Simulation summary

According to r2SCAN + a Boltzmann size-effect model, the scandium nickel silicide ScNi2Si2 (I4/mmm, tetragonal) (single-crystalline, (101) top surface, I ∥ [010], specularity parameter p = 0 at all surfaces) (remark: not checked against measurements; its bulk resistivity comes from a calculation that missed its lab check) has an electrical resistivity as a 5 nm thin film at 295 K of 34.4 uOhm cm, an electrical resistivity as a 10 nm thin film at 295 K of 27.3 uOhm cm and an electrical resistivity as a 20 nm thin film at 295 K of 23.8 uOhm cm. According to DFT (r2SCAN), an O atom (bonded to 2 Ga and 1 Zn; to 3 Ga and 1 Zn without the defect; 3.86 Å from the defect) at interstitial H (charge +1; as a hydroxyl; nearest metals Zn at 2.3 Å, Ga at 2.4 Å, Zn at 2.6 Å, Zn at 2.8 Å and Ga at 3.1 Å) in amorphous Ga-Zn-O with Ga:Zn = 2:1 (remark: not checked against measurements; a learned potential made the glass; without the cell's charged background, about 0.2 eV higher per unit of positive charge; with the core hole its sign may differ) has an O 1s binding energy shift in the initial-state approximation, relative to the O mean in the pristine film of -0.08 eV and an initial-state O 1s core-level binding energy shift relative to the same atom in the defect-free structure of -0.09 eV. According to r2SCAN ΔSCF on r2SCAN+rVV10 geometries, a C atom (in C4H8O; bonded to 2 H and 2 C; one of 2 alike) of reacted butanal (inserted into a surface Si-O bond) on dried a-SiO2 with strained, exposed Si atoms and 1.4 free OH groups per nm² (coverage 0.69 × 10¹⁴ cm⁻²) (remark: not checked against measurements; one small patch, and a learned potential made the glass; the surface is metastable, as it has a lower form; other products may be lower) has a core-level C 1s binding-energy shift (relative to C bonded to 2 H and 2 C in gaseous butanal, 1.52 and 1.52 Å from its heavy neighbours) of -0.57 eV, an initial-state part of the C 1s shift (relative to C bonded to 2 H and 2 C in gaseous butanal, 1.52 and 1.52 Å from its heavy neighbours) of 0.28 eV and a final-state (screening) part of the C 1s shift (relative to C bonded to 2 H and 2 C in gaseous butanal, 1.52 and 1.52 Å from its heavy neighbours) of -0.85 eV. According to rev-vdW-DF2//r2SCAN+rVV10, the reaction [C2H3O2]* + Mo(NMe2)4 → NMe2* + [C2H3O2]Mo(NMe2)3 (Mo(NMe2)4 = tetrakis(dimethylamido)molybdenum) at a full inhibitor layer of acetic acid (bound by AcOH + NH2* → C2H3O2* + NH3; 4.3 per nm²), less one molecule per cell, on NH2/NH-terminated amorphous Si3N4 (4.3 NH2/nm², 4.3 NH/nm²) (simulation cell cross-section 1.16 nm²) (remark: not checked against measurements; its edge-sharing tetrahedra may be unusually reactive; one patch of a glass that a learned potential made; the slab has a lower form) has an energy change of reaction from isolated reactants to adsorbed products of -1.10 eV and a reaction energy including product desorption, relative to the separated reactants of -0.41 eV. According to CCSD(T)//ωB97X-D3(BJ), the gas-phase dissociative ionization e⁻ + SnF(OH)3 → Sn(OH)3⁺ + F + 2 e⁻ (remark: not checked against measurements) has a thermodynamic threshold (T = 0 K) of 12.95 eV. According to r2SCAN+rVV10 with PBEsol's Born charges and ε∞, RP-phase Ca3Zr2O7 ((001) film at 0% biaxial strain, space group Cmc21, the ideal Ruddlesden-Popper cell's axes a ≤ b, single domain at 0 K and fixed strain) (remark: not checked against measurements) has a lowest principal static dielectric constant of 21.7, an intermediate principal value of the static permittivity tensor of 26.2 and a largest principal static dielectric constant of 27.0. At the transition-state theory on PBE0-D3(BJ) level, the gas-phase reaction Si(NHtBu)(OMe)3 → Si(NH2)(OMe)3 + Me2C=CH2 (remark: not checked against measurements) shows a log10(k∞/s⁻¹) at 200 °C of -18.0, a log10(k∞/s⁻¹) at 300 °C of -12.4 and a log10(k∞/s⁻¹) at 400 °C of -8.5. At the LDA on rescaled PBEsol geometries level, the (111) surface of nickel silicide NiSi2 (CaF2 structure, Si-terminated terrace (whole Si-Ni-Si layer), without reconstruction) (remark: not checked against measurements) shows a surface energy σ of 1.3 J/m^2. At the rev-vdW-DF2 with HSE06 band edges level, an Al interstitial defect (Al_{i}) in tungsten oxide WO3 (P2_1/c, monoclinic) (μi = μi(pure element) for every species) (remark: a lower state may be missing; not checked against measurements) shows a defect formation enthalpy with the Fermi energy at midgap of -6.86 eV and an equilibrium charge state for a mid-gap Fermi level of 3 e. According to r2SCAN-D4/SMD//B3LYP-D4 with no outer waters, the aqueous conversion of [VOCl(OH)2(H2O)]⁻ (trigonal bipyramidal, doublet) to [VOCl(OH)2]⁻ (tetrahedral, doublet) (balanced by liquid water) (remark: not checked against measurements) has a standard free energy change ΔG° at 25 °C of 16.2 kJ mol⁻¹. At the transition-state theory on rev-vdW-DF2//r2SCAN+rVV10 level, the reaction Ru(tmm)(CO)3 → Ru(tmm)(CO)2* + CO* (Ru(tmm)(CO)3 = tricarbonyl(trimethylenemethane)ruthenium) at a full inhibitor layer of thiophene (bound by thiophene → C4H4S*; 2.5 per nm²) on bare Ru(0001) (1.57 nm² cell, gas at 10 Pa) (remark: not checked against measurements; an unconfirmed saddle; with estimated vibrations) shows a kB T² d ln k/dT for the reaction from the adsorbed state at 250 °C of 0.62 eV, a log10 k_fwd (k_fwd in s⁻¹, adsorbed reactant) at 250 °C of 6.4, a log10 of the reverse rate constant in s⁻¹ at 250 °C of -0.6 and a log10 of the site-normalised forward rate (s⁻¹) at 250 °C, reverse step neglected of -1.3. According to ωB97M(2)//PBE0-D3(BJ), the gas-phase reaction ZrCl4(NH3) → ZrCl4 + NH3 (remark: not checked against measurements) has a bond dissociation energy at 298 K (as an enthalpy) of 93.5 kJ mol⁻¹.